Crystal  Case  Method  Calculated widest gap near the Fermi level [eV]  Calculated gap between filled and empty levels [eV]  experimental value
B1 NaCl  Va$_\text{Na}^{0}$, 32-atom simulation cell  AM05  5.324  0.000  undoped NaCl (rock-salt, Fm-3m): band gap = 8.5 eV (approximate)